Computed values

## reduced-density amorphous InGaZnO4 (ρ = 5.24 g cm⁻³), O atom (bonded to 1 In and 3 Zn; 3.15 Å from the defect) at interstitial H (charge -1; as a hydroxyl; nearest metals Zn at 2.4 Å, Ga at 2.6 Å, In at 2.6 Å, In at 2.7 Å and Ga at 2.9 Å)
r2SCAN results
remark: such values missed their lab check; a learned potential made the glass; metals trap two of the electrons, and in HSE06 such forms are almost never as stable as charge +1
quadrupole coupling C_Q of ¹⁷O: 1.90 MHz
field-gradient asymmetry η: 0.85

## alpha-quartz SiO2 [P3221], B on Si's site next to interstitial Li, charge 0, C1 but nearly C2 symmetry
r2SCAN results
mean distance from B to 2 O neighbours (for the defect's B): 1.438 Å
net spin moment: 0 μB

## loss of one H atom from adsorbed CHC(O)O to the Mo(321) surface, leaving CC(O)O* and H*
rev-vdW-DF2 results
remark: this method missed its lab check
activation barrier from the adsorbed reactant: 0.42 eV

## hydroxylated monoclinic HfO2(-111) with terminal and bridging OH densities of 2.3 and 2.3 nm⁻² respectively, band of the torsion of OH bonded to Hf (one mode per cell) at the reacting site before the step (O)2HfCl2* + H2O → (O)2HfCl(OH)* + HCl (earlier: HfCl4 binds at O-H and loses Cl as HCl, then the grafted group loses Cl as HCl to another O-H), simulation cell of 1.3 nm²
rev-vdW-DF2 results
remark: such values missed their lab check in r2SCAN+rVV10
harmonic wavenumber: 538 cm-1